Calculations on Te₈S in C2 (temperature: 300, bands: hse06, doping: 19) with Boltzmann transport at a constant relaxation time (r2SCAN's bands fitted to HSE06's, with spin-orbit coupling) yield an n-type Seebeck coefficient S (10¹⁹ cm⁻³, 300 K, CRTA) of -155 uV/K, an electron conductivity effective mass at room temperature and a carrier concentration of 10¹⁹ cm⁻³ of 0.19 mₑ, an electron Fermi-surface complexity factor (carrier density 10¹⁹ cm⁻³, T = 300 K) of 1.9, a (S²σ)_max for electron doping (CRTA, τ = 10 fs, T = 300 K) of 6.1 μW/(cm K²), a maximum n-type power factor along the best axis at room temperature (τ = 10 fs) of 6.4 μW/(cm K²) and an n-type power factor anisotropy at room temperature (best-axis peak over worst-axis value at the same doping) of 1.0.